| crystal | system | theory | remark | result |
|---|---|---|---|---|
| bare TiSi2 (001) substrate (C54 phase) | surface Ti atom (bonded to 8 Si, and to Br and Ti of the adsorbate; level with the adsorbate-free surface's top heavy atom; one of 2 alike) beside intact adsorbed TiBr4, coverage 0.64 per nm² | PBEsol ΔSCF on r2SCAN+rVV10 geometries | its lab check passed, but had no case like this; the thin slab distorts; the surface is metastable, as it has a lower form; partly dissociated, with a bond stretched by over 18% | Ti 2p3/2 core-level shift with respect to the substrate line 0.55 eV |
| hydroxylated anatase TiO2(001) at a terminal OH coverage of 4.7 nm⁻² | surface Ti atom (bonded to 5 O and H; 1.7 Å below the adsorbate-free surface's top heavy atom) beside intact adsorbed trisilylamine, coverage 0.78 per nm² | r2SCAN ΔSCF on r2SCAN+rVV10 geometries | its lab check passed, but had no case like this; the real surface's full reconstruction is left out; less sure for a transition metal in a compound | Ti 2p3/2 core-level shift with respect to the substrate line -0.06 eV; initial-state component of the Ti 2p3/2 binding energy shift with respect to the substrate line -0.16 eV; ΔBE_final(Ti 2p3/2) vs. substrate peak 0.10 eV |
| pristine TiN(100) | surface Ti atom (bonded to 5 N, and to Cl of the adsorbate; 0.1 Å below the adsorbate-free surface's top heavy atom; one of 3 alike) beside reacted PCl3 (split into Cl2P (on Ti) and Cl (on Ti)), coverage 0.86 per nm² | RPBE ΔSCF on r2SCAN+rVV10 geometries | its lab check passed, but had no case like this; other products may be lower | Ti 2p3/2 core-level shift with respect to the substrate line 0.18 eV |
| (001)-oriented monoclinic HfO2 after surface hydroxylation (7.6 × 10¹⁴ OH/cm² in bridging sites) | Ti atom (in C9H21O3Ti; bonded to 3 O, and to 3 O of the surface) of the adsorbed product of the step O-H* + Ti(OiPr)4 → O-Ti(OiPr)3* + iPrOH, coverage 0.95 per nm² | r2SCAN ΔSCF on r2SCAN+rVV10 geometries | not checked against measurements; the product may have lower forms; less sure for a transition metal in a compound | core-level Ti 2p3/2 binding-energy shift (relative to Ti bonded to 4 O in gaseous Ti(OiPr)4) 0.30 eV; initial-state part of the Ti 2p3/2 shift (relative to Ti bonded to 4 O in gaseous Ti(OiPr)4) 1.50 eV; final-state (screening) part of the Ti 2p3/2 shift (relative to Ti bonded to 4 O in gaseous Ti(OiPr)4) -1.20 eV |